Calculated properties

When AuAg₃In₂ (space group Amm2) is calculated with DFT-r2SCAN, the formation energy is -0.08 eV/atom.